Simulation summary

Calculations on the (010) face of ZrTiO4 (zirconium titanate) (space group P2_1/m) (7.7 Å thick) with AM05 yield a VBM depth below vacuum of 7.2 eV.